Simulation summary

Q: What does DFT (LDA) give for Hf2CN (R-3m)?
A: The density of states within about 0.2 eV of the Fermi level is 0.232 states/eV per atom and the mean Fermi velocity is 8.846 10⁵ m/s.

Task: estimate the MACE-MPA-0+D3(BJ) (machine-learned potential) result for GeSiO₄ (Ima2).
Answer: volume 20.7 Å³/atom

Q: What does DFT (r2SCAN) give for SnSi₅C₆ (P3m1) (at 1.5 GPa)?
A: The hole mass (harmonic mean over directions) is 0.604 m_e.

Q: What does HSE06@PBE give for a sheet of ZnTeO4 (on the lattice of ZnWO4)?
A: The electron affinity is 5.75 eV.

Q: What does PW91 give for the hafnium molybdenum oxide HfMoO₅ (Pm) (-0.75% biaxial strain in the (001) plane) (remark: doubtful)?
A: The mean electron mass is 0.72 m_e.

Task: estimate the HSE06@PBE result for the hafnium tin oxide Hf₃SnO₈ (P-4m2) (at 12 GPa).
Answer: calculated smallest direct gap 4.399 eV

Q: What does PBE+D3(BJ) give for LiGaSSe (P-3m1) (on the lattice of InGaSSe)?
A: The mean distance to the nearest neighbour is 2.451 Å and the mean distance from the Li site to its 4 nearest neighbours is 2.462 Å.

Q: What does DFT-PBEsol give for the tantalum tungsten nitride TaWN₂ (P-6) (on the lattice of TaTiN2)?
A: The density of states within about 0.4 eV of the Fermi level is 0.452 states/eV per atom.